HSE06 hybrid DFT predicts that MgCd2Y3Au2Ag (Ama2) (remark: doubtful: it includes the strain energy of another functional's geometry) has a formation energy from the elements of -0.62 eV/atom.
DFT (PBEsol) gives MoRh (Amm2) a formation energy from the elements of -0.10 eV/atom.
rSCAN predicts that Ge6SiC (P3m1) (remark: doubtful: it includes the strain energy of another functional's geometry) has a formation energy from the elements of 0.34 eV/atom.
HSE06 hybrid DFT predicts that Hg6Se5Te (P-3m1) (remark: doubtful: it includes the strain energy of another functional's geometry) has a formation energy from the elements of -0.08 eV/atom.